M06-SX predicts that vanadium on the Mo site (site 2 of 3) in ordered W$_{0.25}$Mo$_{0.75}$S$_{0.5}$Se$_{1.5}$ in Pm (1-in-6 replacement) has a computed gap between filled and empty levels of 0.000 eV.
r2SCAN+SOC predicts that a neutral Al-on-As antisite ($\mathrm{Al_{As}}$) in ordered In$_{0.75}$Al$_{0.25}$As$_{0.25}$Sb$_{0.75}$ in C2 (48-atom host supercell) has a computed gap between filled and empty levels of 0.000 eV.